First-principles data

Q: What does transition-state theory on ωB97M-V//r2SCAN+rVV10 give for the reaction Cl* + Hf(MeCp)2Me(OMe) → OMe* + Hf(MeCp)2MeCl (Hf(MeCp)2Me(OMe) = methoxo(methyl)bis(methylcyclopentadienyl)hafnium) on (-111) facet of monoclinic HfO2 bearing 2.3 terminal and 6.9 bridging chlorine atoms per square nanometer (1.31 nm² cell, gas at 10 Pa) (remark: r2SCAN+rVV10 missed its lab check on sticking probabilities; includes the strain of a crowded layer; with estimated vibrations)?
A: The log10 of the net rate per site in s⁻¹ at 150 °C, ignoring competing reactions is -16.9, the log10 of the net rate per site in s⁻¹ at 250 °C, ignoring competing reactions is -14.5, the log10 of the net rate per site in s⁻¹ at 350 °C, ignoring competing reactions is -12.8 and the log10 of the net rate per site in s⁻¹ at 450 °C, ignoring competing reactions is -11.6.

Task: estimate the optB88-vdW//r2SCAN+rVV10 result for the reaction [C2H6N]* + WF6 → F* + [C2H6N]WF5 at a full inhibitor layer of bis(dimethylamino)dimethylsilane (bound by SiMe2(NMe2)2 → SiC4H12N* + C2H6N*; 1.3 per nm²) on clean W(110) (1.48 nm² cell) (remark: not checked against measurements; a lower path may exist; an unconfirmed saddle; other bonds change too).
Answer: ΔETS (vs. separated reactants) -0.31 eV and transition-state energy relative to the adsorbed state 0.30 eV

Task: estimate the optB88-vdW//r2SCAN+rVV10 result for the reaction Mo(MeCp)(CO)(NO)* + H2 → MoH(CO)(NO)* + MeCpH on amorphous MoO3 with 4.1 OH per nm² (a model of molybdenum's native oxide), carrying the product of Mo(MeCp)(CO)2(NO) → Mo(MeCp)(CO)(NO)* + CO (1.46 nm² cell) (remark: not checked against measurements; a higher saddle may lie on the way; a lower path may exist; a spin crossing wasn't calculated; one patch of a glass that a learned potential made; the precursor's own reaction is doubtful).
Answer: transition-state energy relative to the adsorbed state 1.72 eV and ΔETS (vs. separated reactants) 1.62 eV

Q: What does transition-state theory on rev-vdW-DF2//r2SCAN+rVV10 give for the reaction N-H* + Ru(EtCp)2 → N-Ru(EtCp)* + EtCpH (Ru(EtCp)2 = bis(ethylcyclopentadienyl)ruthenium) at a full inhibitor layer of octylphosphonic acid (bound by OctPO3H2 + NH2* → PC8H18O3* + NH3; 4.3 per nm²) on a-Si3N4 surface bearing 4.3 NH2 groups and 4.3 NH groups per nm² (1.16 nm² cell, gas at 10 Pa) (remark: not checked against measurements; from a constrained structure, not a true saddle; its edge-sharing tetrahedra may be unusually reactive; one patch of a glass that a learned potential made; other bonds change too; the slab has a lower form; with estimated vibrations)?
A: The log10 of the surface reaction rate constant relative to the adsorbed state, k in s⁻¹, T = 250 °C is -68.1.

Q: What does transition-state theory on rev-vdW-DF2//r2SCAN+rVV10 give for H2O adsorbed on a full inhibitor layer of (dimethylamino)dimethyl(octyl)silane (bound by SiMe2(nOct)(NMe2) + H* → SiC10H23* + C2H7N; 2.8 per nm²) on amorphous SiO2 with 4.1 OH per 100 Å² of surface (1.45 nm² cell, gas at 10 Pa) (remark: r2SCAN+rVV10 missed its lab check on layers' densities and losses; one patch of a glass that a learned potential made; the reference surface relaxed to a lower form; the slab has a lower form)?
A: The log10 of the fractional coverage of physisorbed or chemisorbed intact molecules in equilibrium with the gas at 250 °C, not counting reactions is -8.2.

Q: What does transition-state theory on rev-vdW-DF2//r2SCAN+rVV10 give for the reaction RuO4 → RuO3* + O* at a full inhibitor layer of diethyl sulfide (bound by Et2S → C2H5S* + C2H5*; 2.2 per nm²) on clean (100) surface of TiN (1.78 nm² cell, gas at 10 Pa) (remark: not checked against measurements; an unconfirmed saddle; other bonds change too; with estimated vibrations)?
A: The log10 of the rate constant of the reverse reaction in s⁻¹ at 250 °C is 5.9 and the log10 of the probability of reaction per gas-surface collision at 250 °C is 0.0.

Task: estimate the transition-state theory on optB88-vdW//r2SCAN+rVV10 result for tricarbonyl(trimethylenemethane)ruthenium adsorbed on a full inhibitor layer of (dimethylamino)trimethylsilane (bound by SiMe3(NMe2) + H* → SiC3H9* + C2H7N; 2.8 per nm²), less one molecule per cell, on (0001) facet of wurtzite-type ZnO bearing 5.6 bridging hydroxyl (OH) groups per square nanometer (1.44 nm² cell) (remark: not checked against measurements; the polar slab has an unscreened field; with estimated vibrations).
Answer: kB T² d ln k_des/dT for molecular desorption at 250 °C 0.88 eV, log10 k_des (k_des in s⁻¹) for desorption of the intact molecule at 150 °C 7.1, log10 k_des (k_des in s⁻¹) for desorption of the intact molecule at 250 °C 9.1 and log10 k_des (k_des in s⁻¹) for desorption of the intact molecule at 350 °C 10.4

Task: estimate the rev-vdW-DF2//r2SCAN+rVV10 result for the reaction [C4H7O]* + Hf(NMe2)4 → NMe2* + [C4H7O]Hf(NMe2)3* (Hf(NMe2)4 = tetrakis(dimethylamido)hafnium) at a full inhibitor layer of butanal (bound by butanal → C4H7O* + ½ H2; 6.1 per nm²) on clean Co(0001) (1.47 nm² cell) (remark: not checked against measurements; from a constrained structure, not a true saddle).
Answer: ΔETS (vs. separated reactants) 6.67 eV and transition-state energy relative to the adsorbed state 7.18 eV

Q: What does r2SCAN+rVV10 give for the reaction MoO2Cl2 → MoO2Cl2* (between the inhibitors) at a full inhibitor layer of hexanethiol (bound by HexSH → C6H13S* + ½ H2; 5.9 per nm²) on clean Mo(110) (1.54 nm² cell) (remark: not checked against measurements; the inhibitors move aside, over an unknown barrier; the top may be a constrained point on the way into the layer)?
A: The ΔETS (vs. separated reactants) is 1.14 eV and the transition-state energy relative to the adsorbed state is 1.82 eV.

Task: estimate the transition-state theory on rev-vdW-DF2//r2SCAN+rVV10 result for the reaction [C6H6N]* + AlCl3 → Cl* + [C6H6N]AlCl2 at a full inhibitor layer of aniline (bound by aniline → C6H6N* + ½ H2; 5.4 per nm²) on clean Cu(111) (1.48 nm² cell, gas at 10 Pa) (remark: not checked against measurements; a lower path may exist; a surface atom is drawn up, over an unknown barrier; an inhibitor lifts off the surface, over an unknown barrier; from a constrained structure, not a true saddle; includes a rearrangement of the surface; the final products' energy is unknown; with estimated vibrations).
Answer: log10 of the net rate per site in s⁻¹ at 150 °C, ignoring competing reactions -22.2, log10 of the net rate per site in s⁻¹ at 250 °C, ignoring competing reactions -17.8 and log10 of the net rate per site in s⁻¹ at 350 °C, ignoring competing reactions -14.8

Q: What does transition-state theory on optB88-vdW//r2SCAN+rVV10 give for HfCl4 adsorbed on a full inhibitor layer of aniline (bound by aniline → C6H6N* + H*; 2.7 per nm²) on Al2O3 (amorphous, bare surface) (1.11 nm² cell) (remark: not checked against measurements; one patch of a glass that a learned potential made; with estimated vibrations)?
A: The kB T² d ln k_des/dT for molecular desorption at 250 °C is 1.30 eV, the log10 k_des (k_des in s⁻¹) for desorption of the intact molecule at 150 °C is 3.1, the log10 k_des (k_des in s⁻¹) for desorption of the intact molecule at 250 °C is 6.1 and the log10 k_des (k_des in s⁻¹) for desorption of the intact molecule at 350 °C is 8.1.

Q: What does transition-state theory on r2SCAN+rVV10 give for the reaction MoO2Cl2 → MoO2Cl* + Cl* at a full inhibitor layer of (dimethylamino)trimethylsilane (bound by SiMe3(NMe2) → SiC5H14N* + ½ H2; 2.0 per nm²) on bare W2N(001) with the tetragonal β-Mo2N structure (1.46 nm² cell, gas at 10 Pa) (remark: not checked against measurements; from a constrained structure, not a true saddle; its electronic state is in doubt; the product can fall back, so it assumes a further step that takes 1 s; the slab has a lower form; with estimated vibrations)?
A: The log10 of the net rate per site in s⁻¹ at 250 °C, ignoring competing reactions is -1.5, the log10 of the net rate per site in s⁻¹ at 400 °C, ignoring competing reactions is -1.0 and the log10 of the net rate per site in s⁻¹ at 550 °C, ignoring competing reactions is -0.7.

Task: estimate the transition-state theory on optB88-vdW//r2SCAN+rVV10 result for (2,4-dimethylpentadienyl)(ethylcyclopentadienyl)ruthenium adsorbed on bare Pt(111) (1.07 nm² cell) (remark: not checked against measurements; its electronic state is in doubt; the adsorbed molecule has a nearly broken bond).
Answer: kB T² d ln k_des/dT for molecular desorption at 250 °C 2.59 eV, log10 k_des (k_des in s⁻¹) for desorption of the intact molecule at 150 °C -10.7, log10 k_des (k_des in s⁻¹) for desorption of the intact molecule at 250 °C -4.7, log10 k_des (k_des in s⁻¹) for desorption of the intact molecule at 350 °C -0.7 and log10 k_des (k_des in s⁻¹) for desorption of the intact molecule at 450 °C 2.1

Task: estimate the r2SCAN+rVV10 result for the reaction MoCl5 → MoCl4* + Cl* at a full inhibitor layer of butylphosphonic acid (bound by BuPO3H2 → PC4H10O3* + H*; 2.8 per nm²), less one molecule per cell, on native cobalt oxide, modelled as wurtzite CoO(0001) with 5.7 bridging OH/nm² (1.40 nm² cell) (remark: not checked against measurements; from a constrained structure, not a true saddle; its electronic state is in doubt).
Answer: ΔETS (vs. separated reactants) -2.34 eV, transition-state energy relative to the adsorbed state 0.12 eV and ΔETS = ETS(with inhibitor) − ETS(without inhibitor), best site on each surface 1.74 eV

Q: What does optB88-vdW//r2SCAN+rVV10 give for the reaction Rh(acac)3 → C15H20O6Rh* + H* (by C-H scission; Rh(acac)3 = tris(acetylacetonato)rhodium) at a full inhibitor layer of aniline (bound by aniline → C6H6N* + ½ H2; 1.9 per nm²), less one molecule per cell, on clean Ru(0001) (1.57 nm² cell) (remark: not checked against measurements)?
A: The ΔETS (vs. separated reactants) is -1.08 eV, the transition-state energy relative to the adsorbed state is 0.38 eV, the ΔETS = ETS(with inhibitor) − ETS(without inhibitor), best site on each surface is 1.42 eV and the reaction energy from the separated reactants to the adsorbed products is -1.62 eV.

Task: estimate the r2SCAN+rVV10 result for the reaction Ge-H* + MoF6 → Ge-MoF5* + HF on H-terminated Si0.5Ge0.5(100)-(2×1) (one H per dimer atom) (1.22 nm² cell) (remark: not checked against measurements; one random arrangement of the alloy).
Answer: reaction energy from the separated reactants to the adsorbed products 0.02 eV, energy of the separated products relative to the separated reactants 0.26 eV and gaseous product desorption energy 0.23 eV

Q: What does ωB97M-V//r2SCAN+rVV10 give for an inhibitor layer of (dimethylamino)trimethylsilane (bound by SiMe3(NMe2) + H* → SiC3H9* + C2H7N) on amorphous Ta2O5 with 4.7 OH per 100 Å² of surface (1.27 nm² cell) (remark: r2SCAN+rVV10 missed its lab check on layers' densities and losses; one patch of a glass that a learned potential made; the slab has a lower form)?
A: The maximum coverage before sites run out or added molecules gain over 0.7 eV less than the first is 3.9 molecules per nm².